Computed values

crystal; space group; case; theory; ΔE vs. the undeformed cell [meV per atom]; tension-positive uniaxial stress [GPa]
ordered Ge₀.₅Si₀.₅O₂; C2; +1.5% uniaxial strain along [001]; CHGNet 0.3.0 (machine-learned potential); -0.002; -0.019
GaAl3N4; P3m1; -0.8% uniaxial strain along [0001]; PET-MAD-S 1.6+D3(BJ) (machine-learned potential); 0.727; -2.701